Simulation summary

At the HISS level, a tin substitutional on titanium (3-fold site) in α-titanium aluminum carbide 312 (substitution level 1/24) shows a D(E) averaged from about 0.4 eV below to about 0.4 eV above EF of 0.215 states/eV per atom.
According to rVV10, Ge substituting for S (site 3 of 3) in Ta2PdS6 (space group C2/m) (1 in 18) has a D(E) averaged from about 0.4 eV below to about 0.4 eV above EF of 0.247 states/eV per atom.
According to GGA-PBEsol, ScNi2Al (space group Fm-3m) has a D(E) averaged from about 0.4 eV below to about 0.4 eV above EF of 0.633 states/eV per atom.
According to r²SCAN, an aluminum substitutional on indium in cubic In3Se4 (space group P-43m, No. 215) (dopant: Al, 8.33%) (remark: doubtful) has a D(E) averaged from about 0.4 eV below to about 0.4 eV above EF of 0.331 states/eV per atom.
According to HSE06, Ta3Mo5C4N4 (space group Cm) has a D(E) averaged from about 0.4 eV below to about 0.4 eV above EF of 0.247 states/eV per atom.
At the GGA-PBEsol level, a neutral germanium monovacancy (site 1 of 3) in rhombohedral Ge7C (space group R3m, No. 160) (biaxially strained by -1.6% in the (111) plane, cell of 32 atoms) shows a D(E) averaged from about 0.4 eV below to about 0.4 eV above EF of 0.280 states/eV per atom.
At the HSE06 level, a neutral tellurium monovacancy (next to 1 Cu and 2 Pt) in monoclinic PtCuTe4 (space group P2/m, No. 10) (supercell of 48 atoms) shows a D(E) averaged from about 0.4 eV below to about 0.4 eV above EF of 0.388 states/eV per atom.
At the HSE06 level, rhombohedral Ta6Ru7 (space group R-3m, No. 166) shows a D(E) averaged from about 0.4 eV below to about 0.4 eV above EF of 0.914 states/eV per atom.
According to r²SCAN+SOC, monoclinic In3Ga3P2Sb4 (space group Cm, No. 8) has a D(E) averaged from about 0.4 eV below to about 0.4 eV above EF of 0.081 states/eV per atom.
According to r²SCAN, tetragonal VW2Si6 (space group I4/mmm, No. 139) has a D(E) averaged from about 0.4 eV below to about 0.4 eV above EF of 0.242 states/eV per atom.
At the mBEEF level, hexagonal Nb3V2N5 (space group P-6m2, No. 187) shows a D(E) averaged from about 0.4 eV below to about 0.4 eV above EF of 0.181 states/eV per atom.
According to HSE03, a cadmium substitutional on silver (5-fold site) in tetragonal La2Ag3InAl4 (space group P-4m2, No. 115) (substitution level 1/12) has a D(E) averaged from about 0.4 eV below to about 0.4 eV above EF of 0.388 states/eV per atom.
At the SG4 level, a tungsten substitutional on titanium in tetragonal TiCuAl6 (space group P4/mmm, No. 123) (substitution level 1/4) shows a D(E) averaged from about 0.4 eV below to about 0.4 eV above EF of 0.522 states/eV per atom.
According to r²SCAN+rVV10, neutral chromium on the zinc site in tetragonal CrCo2Zn2 (space group I4/mmm, No. 139) (supercell of 25 atoms) (remark: doubtful: the cells may be in different spin or electronic states, so their differences needn't come from the stated change) has a D(E) averaged from about 0.4 eV below to about 0.4 eV above EF of 0.672 states/eV per atom and a total spin magnetic moment of the cell of 6.097 μ_B.
At the OFR2 level, a calcium substitutional on barium in cubic Ba4SrB3N6 (space group Im-3m, No. 229) (substitution level 1/8) shows a D(E) averaged from about 0.4 eV below to about 0.4 eV above EF of 0.438 states/eV per atom.
At the HSEsol+SOC level, a neutral rhenium monovacancy (site 2 of 2) in monoclinic Mo3Re2S10 (space group Cm, No. 8) (supercell of 30 atoms) (remark: doubtful: the average over energy may be far from the value at the Fermi level itself, and can even change the other way) shows a D(E) averaged from about 0.4 eV below to about 0.4 eV above EF of 0.205 states/eV per atom.
At the AM05 level, VCo7 (space group Fm-3m) (remark: doubtful) shows a D(E) averaged from about 0.4 eV below to about 0.4 eV above EF of 1.227 states/eV per atom, an electron spin polarization in an energy window around EF of -46.97 % and a largest atomic spin magnetic moment of 1.745 μ_B.
According to OFR2, WRh2Al (space group P4/mmm) has a D(E) averaged from about 0.4 eV below to about 0.4 eV above EF of 0.385 states/eV per atom.
According to HSE06, BaLaAs (space group Fmmm) has a D(E) averaged from about 0.4 eV below to about 0.4 eV above EF of 0.717 states/eV per atom.
At the optB88-vdW level, a zirconium substitutional on platinum in rhombohedral PtTe (space group R-3m, No. 166) (substitution level 1/14) shows a D(E) averaged from about 0.4 eV below to about 0.4 eV above EF of 0.491 states/eV per atom.
According to LDA, Ti2AgAl3 (space group R-3m) has a D(E) averaged from about 0.4 eV below to about 0.4 eV above EF of 0.922 states/eV per atom and a largest atomic spin magnetic moment of 0.000 μ_B.
According to r²SCAN, a neutral W-on-Ti antisite (site 2 of 2) in Ti2TaW2N5 (space group P3m1) (40-atom cell) has a D(E) averaged from about 0.4 eV below to about 0.4 eV above EF of 0.362 states/eV per atom.
At the GGA-PBEsol level, tetragonal Cr8Sn (space group I4/mmm, No. 139) shows a D(E) averaged from about 0.4 eV below to about 0.4 eV above EF of 0.784 states/eV per atom.
According to vdW-DF-C09, tetragonal Ti3Ru2Cu (space group P4/mmm, No. 123) has a D(E) averaged from about 0.4 eV below to about 0.4 eV above EF of 0.685 states/eV per atom.